Computed values

crystal; symmetry; system; theory; remark; result
Ti₂CN; I4₁/amd; interstitial H (Hᵢ) diffusion, without tunneling correction, parallel to [001] (fastest direction), H₂ pressure of 1 bar, dilute-solution approximation, ignoring compound precipitation; PBEsol + harmonic transition-state theory on rescaled r2SCAN geometries and vibrations; not checked against measurements; log10 permeability in atoms/(m·s) at 100 °C -6.1
cobalt disilicide; Fm-3m; interstitial H (Hᵢ) diffusion, 1 × 10⁵ Pa H₂, excl. tunneling, ideal dilute solution assumed with no compound forming; RPBE + harmonic transition-state theory on rescaled r2SCAN geometries and vibrations; not checked against measurements; "log10 permeability in atoms/(m·s) at 100 °C 3.1; log10 permeability in atoms/(m·s) at 400 °C 10.2; log10 permeability in atoms/(m·s) at 800 °C 13.5"
Ru2Al3; I4/mmm; He migration by the interstitial mechanism, in the fastest direction, within the (001) plane, under 1 bar of He, as if the solution stayed dilute and no compound formed; r2SCAN + harmonic transition-state theory; "not checked against measurements; reaching this path from the most stable site may cost more"; "log10 permeability in atoms/(m·s) at 100 °C -48.6; log10 permeability in atoms/(m·s) at 400 °C -19.8; log10 permeability in atoms/(m·s) at 800 °C -6.4"
ruthenia; P4₂/mnm; interstitial N (Nᵢ) diffusion, N_O at rest (O ejected), p(N₂) = 1 bar, infinite dilution, compound formation suppressed; r2SCAN + harmonic transition-state theory; "not checked against measurements; run without spin, though r2SCAN would give the crystal moments"; "log10 permeability in atoms/(m·s) at 100 °C -53.4; log10 permeability in atoms/(m·s) at 400 °C -21.4; log10 permeability in atoms/(m·s) at 800 °C -6.5"
titanium monoaluminide; P4/mmm; interstitial Br (Brᵢ) diffusion, fastest diffusion direction [001], 1 bar Br₂, dilute limit assumed, compound formation neglected; PBEsol + harmonic transition-state theory on rescaled r2SCAN geometries and vibrations; "not checked against measurements; run without spin, though r2SCAN would give the crystal moments"; "log10 permeability in atoms/(m·s) at 100 °C -49.9; log10 permeability in atoms/(m·s) at 400 °C -19.7; log10 permeability in atoms/(m·s) at 800 °C -5.6"
TaC; Fm-3m; He migration by the interstitial mechanism, under 1 bar of He, as if the solution stayed dilute and no compound formed; r2SCAN+rVV10 + harmonic transition-state theory on rescaled r2SCAN geometries and vibrations; "not checked against measurements; the barrier differs much at the rougher settings that chose the path"; "log10 permeability in atoms/(m·s) at 100 °C -74.0; log10 permeability in atoms/(m·s) at 400 °C -33.7; log10 permeability in atoms/(m·s) at 800 °C -15.1"
IrO2; P42/mnm; N migration by the interstitial mechanism, at rest N takes a site of O and pushes that atom out, under 1 bar of N2, as if the solution stayed dilute and no compound formed; r2SCAN + harmonic transition-state theory; not checked against measurements; "log10 permeability in atoms/(m·s) at 100 °C -68.7; log10 permeability in atoms/(m·s) at 400 °C -29.9; log10 permeability in atoms/(m·s) at 800 °C -11.8"
Ta2AlC; P63/mmc; N migration by the interstitial mechanism, in the fastest direction, within the (001) plane, under 1 bar of N2, as if the solution stayed dilute and no compound formed; r2SCAN + harmonic transition-state theory; "not checked against measurements; one saddle of the network is mostly a move of host atoms, with an assumed prefactor; beyond the dilute limit, so only a formal value"; "log10 permeability in atoms/(m·s) at 100 °C 1.9; log10 permeability in atoms/(m·s) at 400 °C 9.0; log10 permeability in atoms/(m·s) at 800 °C 12.3"
dititanium nitride; P4₂/mnm; interstitial He (Heᵢ) diffusion, along the fastest direction [001], He pressure of 1 bar, assuming a dilute solution and no compound formation; PBEsol + harmonic transition-state theory on rescaled r2SCAN geometries and vibrations; "not checked against measurements; in at least one functional the barrier is too small to resolve; rough, as the barrier is comparable to kT"; "log10 permeability in atoms/(m·s) at 100 °C -24.0; log10 permeability in atoms/(m·s) at 400 °C -6.1; log10 permeability in atoms/(m·s) at 800 °C 2.2"
tantalum(III) nitride; P-6m2; interstitial S (Sᵢ) diffusion, S on the N site with that N atom displaced, fastest direction, in the (001) plane, 1 bar each of H₂S and H₂, dilute limit, no compound formation; r2SCAN+rVV10 + harmonic transition-state theory on rescaled r2SCAN geometries and vibrations; "not checked against measurements; the small cell strains the interstitial, raising its energy; the small cell strains the saddle, raising its energy; a lower path may have been missed"; "log10 permeability in atoms/(m·s) at 100 °C -139.7; log10 permeability in atoms/(m·s) at 400 °C -68.7; log10 permeability in atoms/(m·s) at 800 °C -35.7"
molybdenum hemicarbide; Pbcn; interstitial B (Bᵢ) diffusion, fastest direction: [001], at 1 bar B₂H₆ and 1 bar H₂, dilute limit, compound formation neglected; PBEsol + harmonic transition-state theory on rescaled r2SCAN geometries and vibrations; "not checked against measurements; one saddle of the network is mostly a move of host atoms, with an assumed prefactor; beyond the dilute limit, so only a formal value"; "log10 permeability in atoms/(m·s) at 400 °C 6.7; log10 permeability in atoms/(m·s) at 800 °C 14.6"
titanium; P6₃/mmc; interstitial Cl (Clᵢ) diffusion, fast-diffusion direction, which lies in the (001) plane, HCl/H₂ atmosphere at 1 bar per gas, dilute-limit model excluding compound formation; PBEsol + harmonic transition-state theory on rescaled r2SCAN geometries and vibrations; not checked against measurements; "log10 permeability in atoms/(m·s) at 100 °C -0.6; log10 permeability in atoms/(m·s) at 400 °C 7.2; log10 permeability in atoms/(m·s) at 800 °C 11.0"
niobium trialuminide; I4/mmm; interstitial N (Nᵢ) diffusion, fast-diffusion direction, which lies in the (001) plane, NH₃/H₂ atmosphere at 1 bar per gas, dilute-limit model excluding compound formation; r2SCAN + harmonic transition-state theory; not checked against measurements; "log10 permeability in atoms/(m·s) at 100 °C -11.2; log10 permeability in atoms/(m·s) at 400 °C 4.4; log10 permeability in atoms/(m·s) at 800 °C 11.9"
NiAl; Pm-3m; I migration by the interstitial mechanism, at rest I takes a site of Al and pushes that atom out, under 1 bar of I2, as if the solution stayed dilute and no compound formed; r2SCAN+rVV10 + harmonic transition-state theory on rescaled r2SCAN geometries and vibrations; "not checked against measurements; the lowest interstitial has a host atom off its site, which may take a high barrier to reach; the small cell strains the interstitial, raising its energy; the small cell strains the saddle, raising its energy; one saddle of the network is mostly a move of host atoms, with an assumed prefactor; reaching this path from the most stable site may cost more"; "log10 permeability in atoms/(m·s) at 100 °C -124.6; log10 permeability in atoms/(m·s) at 400 °C -61.2; log10 permeability in atoms/(m·s) at 800 °C -31.8"
ditantalum carbide; P-3m1; interstitial F (Fᵢ) diffusion, fast-diffusion direction, which lies in the (001) plane, HF/H₂ atmosphere at 1 bar per gas, dilute-limit model excluding compound formation; RPBE + harmonic transition-state theory on rescaled r2SCAN geometries and vibrations; "not checked against measurements; one saddle of the network is mostly a move of host atoms, with an assumed prefactor"; "log10 permeability in atoms/(m·s) at 100 °C -36.1; log10 permeability in atoms/(m·s) at 400 °C -12.3; log10 permeability in atoms/(m·s) at 800 °C -1.2"
ScAl; Pm-3m; interstitial He (Heᵢ) diffusion, He partial pressure 1 bar, ideal dilute solution model, compounds not considered; r2SCAN + harmonic transition-state theory; not checked against measurements; "log10 permeability in atoms/(m·s) at 100 °C -29.1; log10 permeability in atoms/(m·s) at 400 °C -8.8; log10 permeability in atoms/(m·s) at 800 °C 0.7"
aluminium; Fm-3m; interstitial He (Heᵢ) diffusion, He partial pressure 1 bar, ideal dilute solution model, compounds not considered; r2SCAN + harmonic transition-state theory; "not checked against measurements; rough, as the barrier is comparable to kT"; "log10 permeability in atoms/(m·s) at 100 °C -37.2; log10 permeability in atoms/(m·s) at 400 °C -13.1; log10 permeability in atoms/(m·s) at 800 °C -1.9"
hafnium diboride; P6/mmm; interstitial H (Hᵢ) diffusion, quantum tunneling not included, direction of highest diffusivity, lying in the (001) plane, H₂ pressure of 1 bar, extrapolated from the dilute limit neglecting compound formation; r2SCAN + harmonic transition-state theory; not checked against measurements; "log10 permeability in atoms/(m·s) at 100 °C -13.2; log10 permeability in atoms/(m·s) at 400 °C 1.0; log10 permeability in atoms/(m·s) at 800 °C 7.5"
tantalum heminitride; P-31m; interstitial Br (Brᵢ) diffusion, fast-diffusion direction, which lies in the (001) plane, HBr/H₂ atmosphere at 1 bar per gas, dilute-limit model excluding compound formation; r2SCAN+rVV10 + harmonic transition-state theory on rescaled r2SCAN geometries and vibrations; "not checked against measurements; the lowest interstitial has a host atom off its site, which may take a high barrier to reach; in the undisturbed crystal it would dissolve less, bind to vacancies more strongly and perhaps move faster; the small cell strains the interstitial, raising its energy; the small cell strains the saddle, raising its energy; reaching this path from the most stable site may cost more"; "log10 permeability in atoms/(m·s) at 100 °C -100.8; log10 permeability in atoms/(m·s) at 400 °C -48.8; log10 permeability in atoms/(m·s) at 800 °C -24.6"
ruthenium monoaluminide; Pm-3m; interstitial Br (Brᵢ) diffusion, HBr and H₂ partial pressures of 1 bar each, dilute-solution approximation, compound formation neglected; PBEsol + harmonic transition-state theory on rescaled r2SCAN geometries and vibrations; "not checked against measurements; the small cell strains the interstitial, raising its energy; the small cell strains the saddle, raising its energy"; "log10 permeability in atoms/(m·s) at 100 °C -92.8; log10 permeability in atoms/(m·s) at 400 °C -43.7; log10 permeability in atoms/(m·s) at 800 °C -20.8"
tungsten mononitride; Pm-3m; interstitial Cl (Clᵢ) diffusion, resting configuration: Cl substitutes for N and expels it, in 1 bar HCl + 1 bar H₂, ideal dilute solution without compound formation; r2SCAN+rVV10 + harmonic transition-state theory on rescaled r2SCAN geometries and vibrations; "not checked against measurements; the lowest interstitial has a host atom off its site, which may take a high barrier to reach; in the undisturbed crystal it would dissolve less, bind to vacancies much more strongly and perhaps move faster; one saddle of the network is mostly a move of host atoms, with an assumed prefactor; a lower path may have been missed"; "log10 permeability in atoms/(m·s) at 100 °C -110.6; log10 permeability in atoms/(m·s) at 400 °C -54.0; log10 permeability in atoms/(m·s) at 800 °C -27.7"
cobalt monoaluminide; Pm-3m; interstitial Ar (Arᵢ) diffusion, Ar partial pressure 1 bar, ideal dilute solution model, compounds not considered; r2SCAN + harmonic transition-state theory; "not checked against measurements; run without spin, though r2SCAN would give the crystal moments; the small cell strains the interstitial, raising its energy; the small cell strains the saddle, raising its energy"; "log10 permeability in atoms/(m·s) at 100 °C -179.2; log10 permeability in atoms/(m·s) at 400 °C -92.5; log10 permeability in atoms/(m·s) at 800 °C -52.3"
Ti₂AlN; P6₃/mmc; interstitial B (Bᵢ) diffusion, fast-diffusion direction, which lies in the (001) plane, B₂H₆/H₂ atmosphere at 1 bar per gas, dilute-limit model excluding compound formation; r2SCAN + harmonic transition-state theory; "not checked against measurements; beyond the dilute limit, so only a formal value"; "log10 permeability in atoms/(m·s) at 400 °C 13.3; log10 permeability in atoms/(m·s) at 800 °C 18.6"
vanadium disilicide; P6₂22; interstitial P (Pᵢ) diffusion, P kicks out Si and occupies its site en route, parallel to [001], the direction of fastest transport, in 1 bar P2, dilute-solution approximation, ignoring compound precipitation; PBEsol + harmonic transition-state theory on rescaled r2SCAN geometries and vibrations; "not checked against measurements; one saddle of the network is mostly a move of host atoms, with an assumed prefactor; a lower path may have been missed"; "log10 permeability in atoms/(m·s) at 100 °C -38.1; log10 permeability in atoms/(m·s) at 400 °C -13.3; log10 permeability in atoms/(m·s) at 800 °C -1.8"
trinickel silicide; Pm-3m; interstitial I (Iᵢ) diffusion, resting configuration: I substitutes for Si and expels it, in 1 bar HI + 1 bar H₂, ideal dilute solution without compound formation; RPBE + harmonic transition-state theory on rescaled r2SCAN geometries and vibrations; "not checked against measurements; the lowest interstitial has a host atom off its site, which may take a high barrier to reach; the whole cell distorts with the interstitial, so it may depend much on the cell's size; the small cell strains the interstitial, raising its energy; the small cell strains the saddle, raising its energy; one saddle of the network is mostly a move of host atoms, with an assumed prefactor; a lower path may have been missed; reaching this path from the most stable site may cost more"; "log10 permeability in atoms/(m·s) at 100 °C -105.6; log10 permeability in atoms/(m·s) at 400 °C -51.0; log10 permeability in atoms/(m·s) at 800 °C -25.6"
titanium(IV) carbide; Fm-3m; interstitial He (Heᵢ) diffusion, resting configuration: He substitutes for C and expels it, in He gas at 1 bar, ideal dilute solution without compound formation; PBEsol + harmonic transition-state theory on rescaled r2SCAN geometries and vibrations; "not checked against measurements; reaching this path from the most stable site may cost more"; "log10 permeability in atoms/(m·s) at 100 °C -64.3; log10 permeability in atoms/(m·s) at 400 °C -28.4; log10 permeability in atoms/(m·s) at 800 °C -11.8"
rhodium aluminide; Pm-3m; interstitial Br (Brᵢ) diffusion, P_Br₂ = 1 bar, hypothetical dilute solution with compound formation suppressed; PBEsol + harmonic transition-state theory on rescaled r2SCAN geometries and vibrations; "not checked against measurements; the small cell strains the interstitial, raising its energy; the small cell strains the saddle, raising its energy"; "log10 permeability in atoms/(m·s) at 100 °C -110.5; log10 permeability in atoms/(m·s) at 400 °C -53.5; log10 permeability in atoms/(m·s) at 800 °C -27.0"
elemental tantalum; Im-3m; interstitial P (Pᵢ) diffusion, P_P2 = 1 bar, hypothetical dilute solution with compound formation suppressed; PBEsol + harmonic transition-state theory on rescaled r2SCAN geometries and vibrations; "not checked against measurements; beyond the dilute limit, so only a formal value"; "log10 permeability in atoms/(m·s) at 100 °C 13.1; log10 permeability in atoms/(m·s) at 400 °C 15.3; log10 permeability in atoms/(m·s) at 800 °C 16.4"
titanium disilicide; Cmcm; interstitial N (Nᵢ) diffusion, fastest direction: [001], at 1 bar NH₃ and 1 bar H₂, dilute limit, compound formation neglected; PBEsol + harmonic transition-state theory on rescaled r2SCAN geometries and vibrations; "not checked against measurements; an unconverged hop may be higher"; "log10 permeability in atoms/(m·s) at 100 °C -16.3; log10 permeability in atoms/(m·s) at 400 °C 1.5; log10 permeability in atoms/(m·s) at 800 °C 9.9"
TiAl3; I4/mmm; I migration by the interstitial mechanism, at rest I takes a site of Al and pushes that atom out, in the fastest direction, nearly isotropic, under 1 bar each of HI and H2, as if the solution stayed dilute and no compound formed; PBEsol + harmonic transition-state theory on rescaled r2SCAN geometries and vibrations; "not checked against measurements; the lowest interstitial has a host atom off its site, which may take a high barrier to reach; a lower, broken-up form of the interstitial isn't counted; the small cell strains the saddle, raising its energy; one saddle of the network is mostly a move of host atoms, with an assumed prefactor; a lower path may have been missed; reaching this path from the most stable site may cost more"; "log10 permeability in atoms/(m·s) at 100 °C -76.4; log10 permeability in atoms/(m·s) at 400 °C -34.9; log10 permeability in atoms/(m·s) at 800 °C -15.5"
Nb₄N₃; I4/mmm; interstitial F (Fᵢ) diffusion, ground state F_N with the N atom pushed out, fast axis, weakly anisotropic, p(F₂) = 1 bar, infinite dilution, compound formation suppressed; r2SCAN + harmonic transition-state theory; "not checked against measurements; the lowest interstitial has a host atom off its site, which may take a high barrier to reach; beyond the dilute limit, so only a formal value"; "log10 permeability in atoms/(m·s) at 100 °C -8.7; log10 permeability in atoms/(m·s) at 400 °C 3.6; log10 permeability in atoms/(m·s) at 800 °C 9.4"
zirconium disilicide; Cmcm; interstitial He (Heᵢ) diffusion, along the fastest direction [001], He pressure of 1 bar, assuming a dilute solution and no compound formation; r2SCAN+rVV10 + harmonic transition-state theory on rescaled r2SCAN geometries and vibrations; "not checked against measurements; reaching this path from the most stable site may cost more"; "log10 permeability in atoms/(m·s) at 100 °C -43.1; log10 permeability in atoms/(m·s) at 400 °C -16.9; log10 permeability in atoms/(m·s) at 800 °C -4.6"